Simulation summary

crystal; space group; method; remark; effective mass of electrons [m0]
monoclinic HgPb3Te4; Pm; DFT-PBEsol; -; 0.26
rhombohedral Cu2I6Te; R-3; r2SCAN+D3(BJ); doubtful; 0.49
cubic Cd3Cl2Te2; I2_13; r2SCAN+D3(BJ); -; 0.20
Al3B4N7; R3m; DFT-PBEsol; -; 0.42